First-principles data

We ran r²SCAN molecular dynamics on a primary knock-on phosphorus atom in cubic GaP [F-43m, #216] (struck atom bonded to 4 Ga, 39.1 eV transferred, single event, 144 atoms per cell, 0 K, initial momentum along [0.32 -0.48 1], 26° off the direction to a bonded atom, Ga lying 2.1 Å downrange at a lateral offset of 1.0 Å) (remark: may be off, as a trajectory didn't conserve energy well) and found that its time at which the potential energy reaches its maximum is 189.1 fs, its PKA displacement magnitude Δr at maximum E_pot is 6.20 Å, its minimum Ga–Ga distance reached in the cell is 2.09 Å, its d_min(Ga–P) reached in the cell is 1.48 Å and its minimum P–P distance reached in the cell is 1.66 Å.

We ran r²SCAN molecular dynamics on a primary knock-on oxygen atom in ZnGaInO4 (layered, Ga/Zn ordering, b < a < c, PKA with 2 Ga and 2 Zn nearest neighbours, 182 atoms, 0 K, fired about 3° off the backward direction of one bond, 62° from the closest bond, 102° from [001], track passing 1.0 Å from the O atom 4.2 Å ahead, one simulation of a 15.7 eV kick) (remark: may be off, as a trajectory didn't conserve energy well) and found that its time at which the potential energy reaches its maximum is 97.5 fs, its PKA displacement magnitude Δr at maximum E_pot is 4.10 Å, its minimum Ga–Ga distance reached in the cell is 2.92 Å, its d_min(Ga–In) reached in the cell is 3.31 Å, its d_min(Ga–O) reached in the cell is 1.62 Å and its d_min(Ga–Zn) reached in the cell is 2.77 Å.

We ran r²SCAN molecular dynamics on a primary knock-on indium atom in ordered In0.5Ga0.5As (CuAu-type ordered zincblende, As_4 first-neighbour shell, 144 atoms, T = 0 K, direction [-0.48 -0.73 1] at 14° to the closest bond, passing 0.6 Å from the As atom 2.5 Å ahead, one MD run with a 10.9 eV recoil) and found that its time at which the potential energy reaches its maximum is 151.1 fs, its PKA displacement magnitude Δr at maximum E_pot is 1.96 Å, its minimum As–As distance reached in the cell is 2.18 Å, its d_min(As–Ga) reached in the cell is 2.32 Å, its d_min(As–In) reached in the cell is 1.94 Å and its minimum Ga–Ga distance reached in the cell is 3.53 Å.